formula; space group; case; functional; result
MgSc₂Te₄; R3̄m; -; optB88-vdW; direction-averaged hole mass mh (harmonic mean) 0.591 m_0
ordered AlP₀.₅Sb₀.₅; I4̄2d; -2.4% uniaxial deformation along [100], cell otherwise fixed; r2SCAN meta-GGA; "direction-averaged hole mass mh (harmonic mean) 0.315 m_0; strain energy Es 4.908 meV per atom; stress along the uniaxial loading direction (positive for tension) -2.683 GPa"
Pb₂OF₂; P4₂/nmc; cell parameters taken from Sn₂OF₂; DFT-LDA; direction-averaged hole mass mh (harmonic mean) 1.668 m_0
ScSbSe₃; P2₁/m; ε_biax = +1.6% in the (001) plane; r2SCAN+D3(BJ); "direction-averaged hole mass mh (harmonic mean) 0.560 m_0; strain energy Es 3.855 meV per atom; half-trace of the in-plane stress tensor (compression negative) 1.444 GPa"